Calculated properties

a parallel bilayer of WS2 sliding from AbA BcB to AbA CaC stacking, at -1% biaxial strain, sites lettered from the bottom, anions in capitals by DFT (LDA) (remark: not checked against measurements) -> energy of a shear domain wall (Frenkel-Kontorova model) 1.124 eV/nm, energy of a tensile domain wall (Frenkel-Kontorova model) 1.776 eV/nm, width of a tensile domain wall (Frenkel-Kontorova model) 6.49 nm
Ge-substituted Pca2₁ ZrO<sub>2</sub>, 6.25% of cation sites, (111) layer strained biaxially by +1%, random alloy modelled by a single Zr<sub>30</sub>Ge<sub>2</sub>O<sub>64</sub> SQS, no domain walls, long axis as 1 and polarization direction as 3, fluorite taken as the nonpolar reference by DFT (LDA) (remark: not checked against measurements) -> elastic constant C44 79 GPa, elastic constant C55 66 GPa, elastic constant C66 104 GPa
In-Ga-Zn oxide (amorphous, 2:1:1 metal atomic ratio), Ga atom (with a share of the trapped electrons; neighbours O at 1.91, 1.94 and 2.02 Å; nearest metal Zn at 2.48 Å; 1.62 Å from the defect) at an O vacancy (charge 0; the missing O was bonded to 1 Ga and 2 Zn; nearest metals Ga at 1.6 Å, Zn at 1.6 Å, Zn at 2.8 Å, Zn at 3.0 Å and Zn at 3.3 Å) by DFT (r2SCAN) (remark: such values missed their lab check; a learned potential made the glass) -> quadrupole coupling C_Q of ⁷¹Ga -25.0 MHz, field-gradient asymmetry η 0.87
gas-phase reaction Al(CH3CH(CH3)O)I2 → AlHI2 + CH3C(CH3)O by ωB97M(2)//PBE0-D3(BJ) (remark: not checked against measurements) -> reaction enthalpy at 298 K 180.6 kJ/mol